* cubic perovskite lead zirconate: PBEsol average electron effective mass 0.27 m_0
* 14H-SiC (space group P3m1): PBE+D3 average electron effective mass 0.47 m_0; vs experimental value: SiC (alpha, wurtzite, P63mc): electron mass = 0.6 m_e (300 K)
* InGa3Se2S2 (space group P3m1, No. 156): optB88-vdW average electron effective mass 0.13 m_0
* W3MoSe4Te3S (space group Pm, No. 6), +3.38% [100]/[010] shear strain: PBE+D3(BJ) (remark: doubtful) average electron effective mass 0.46 m_0
* Tl2CdSnTe4 (space group I-42m), -1.5% uniaxial strain along [110]: PBE (remark: doubtful) average electron effective mass 0.18 m_0
* KRbBi2F8 (space group P2/m, No. 10): PBEsol (remark: doubtful) average electron effective mass 1.33 m_0
* Na2CsS3 (space group Amm2, No. 38): PW91 average electron effective mass 0.51 m_0
* SnHfO4 (space group P-421m, No. 113), +3% [110] uniaxial strain: PBEsol average electron effective mass 0.38 m_0
* HfZrTi2O8 (space group Cm, No. 8), +1.12% [010]/[100] shear strain: PBE (remark: doubtful) average electron effective mass 1.98 m_0
* GaBN2 (space group P3m1): LDA average electron effective mass 0.40 m_0
* bismuth scandate (space group R3c, No. 161), -0.5% (0001) biaxial strain: PBE average electron effective mass 0.72 m_0
* Na3SbSeS3 (space group R3m), -2.25% biaxial strain in the (0001) plane, other dimensions held: r2SCAN average electron effective mass 0.86 m_0
* NaLiClBr (space group R3m, No. 160): MS2 average electron effective mass 0.41 m_0
* Mg5S4Te (space group I-4m2, No. 119): vdW-DF-cx average electron effective mass 0.27 m_0
* In5AlSb6 (space group P-4m2, No. 115), at a pressure of 6 GPa: PBEsol average electron effective mass 0.04 m_0
* SnSiO4 (space group Cmmm, No. 65), +2% (001) biaxial strain: SCAN average electron effective mass 0.28 m_0